DFT results

TeO2 (space group P-1), (-111) surface, ending in O over O and TeO2, from the bulk band edges / HSE06 / valence band maximum below the vacuum level 6.43 eV
VRhAs (space group Pnma), (210) surface, ending in As over V, from the bulk band edges / HSE06 / valence band maximum below the vacuum level 4.35 eV
CdGeN2 (space group I-42d), (101)-oriented surface, half a layer of N termination above Cd, from the bulk band edges / HSE06 / valence band maximum below the vacuum level 5.58 eV
K2PdCl4 (space group P4/mmm), (110)-oriented surface, half a layer of K termination above Cl, from the bulk band edges / r²SCAN+rVV10 / valence band maximum below the vacuum level 4.83 eV
In4AsP3 (space group Amm2), (010) surface, ending in In2P2 over In2AsP, from the bulk band edges / HSE06 / valence band maximum below the vacuum level 5.45 eV
fluorite-type HgF2, (110)-oriented surface, half a layer of HgF2 termination above HgF2, from the bulk band edges / HSE06 / valence band maximum below the vacuum level 8.74 eV
SrMoSiO5 (space group C2/c), (100) surface, ending in O over O and SrMoSiO, from the bulk band edges / r²SCAN+U / valence band maximum below the vacuum level 4.91 eV
Y6MnSi2S14 (space group P3), (10-10) surface, ending in S over S and Y, from the bulk band edges / HSE06 / valence band maximum below the vacuum level 6.20 eV
MgMnGe2O6 (space group C2/c), (110)-oriented surface, O termination above Mn, from the bulk band edges / HSE06 / valence band maximum below the vacuum level 6.56 eV
K3AsS4 (space group Pnma), (010)-oriented surface, K termination above S, from the bulk band edges / HSE06 / valence band maximum below the vacuum level 4.66 eV
Ca2SbF (space group Cmce), (001) surface, ending in Sb over Ca, from the bulk band edges / r²SCAN+rVV10 / valence band maximum below the vacuum level 4.14 eV
Mg3Nb6O11 (space group P-3m1), (01-11)-oriented surface, half a layer of Mg termination above Nb4O5, from the bulk band edges / r2SCAN / valence band maximum below the vacuum level 3.64 eV